Computed values

[Fe(NO3)2(H2O)3] (solvent: water), pentagonal bipyramidal, quintet, ligand bound by 4 O; ligand, in any protonation state: nitrate by ωB97M-V/SMD//B3LYP-D4 with 12 explicit outer waters -> total IAO charge on the outer water molecules 0.21 e
monoclinic HfO2(-111) ALD starting surface with 2.3 terminal hydroxyls and 2.3 bridging hydroxyls (OH) per nm², reaction O-AlMeCl* + H2O → O-AlCl(OH)* + CH4 (co-reactant's ligand exchange; following O-H* + AlMe2Cl → O-AlMeCl* + CH4; the grafted Al is bonded to one O and one OH of the surface), surface supercell of 1.31 nm² by r2SCAN+rVV10 (remark: not checked against measurements) -> adsorption energy prior to reaction, negative for binding -1.45 eV, E_rxn (separated products vs. separated reactants) -1.44 eV, energy of reaction from isolated reactants to isolated products, at the best site identified -1.89 eV, reaction energy excluding product desorption (separated reactants to adsorbed products) -1.75 eV, ΔE_des of the gaseous product 0.31 eV
nitrogen dangling bond with three Ga neighbours plus an added F atom, near the interface of Si3N4 grown on the polar faces of GaN, 1.0 Å deep in GaN, interface 2, N-face (000-1) GaN/Si3N4 by HSE06 (remark: one site in one model; the site was built around H, so may be tight; a lower structure may be missing; a nearby site is lower; a lower state of another sort isn't counted; not checked against measurements) -> Eb(F) at constant q = 0 (vs. free F atom, Eb > 0 means bound) 2.04 eV, Eb vs. free F atom (EF = EV of GaN, positive when bound) 2.04 eV
Si (silicon), interstitial carbon atom complexed with a substitutional zinc impurity (C_{i}–Zn_{Si}), net magnetization 1 μB (q = -1), 0 μB (q = -2), metastable geometry for q = -1 by HSE06 (remark: the same atoms are lower as another defect) -> (−1/−2) defect level above the top of the valence band 1.00 eV, (−1/−2) defect level below the bottom of the conduction band 0.14 eV